Calculated properties

* rhombohedral Ba7Ir(BO3)6 (space group No. 148): DFT-r2SCAN rms displacement along one axis at 0 K (Ba) 0.039 Å, rms displacement along one axis at 0 K (Ir) 0.028 Å, rms displacement along one axis at 0 K (B) 0.054 Å, rms displacement along one axis at 0 K (O) 0.061 Å